First-principles data

Calculations on Zr2TaSiC4 (P3m1) with DFT-r2SCAN yield an a of 3.406 Å and a unit-cell parameter c of 11.39 Å. With vdW-DF2, we obtain for Ba3CaLa2N4 (Pm) a volume of 27.7 A^3/atom.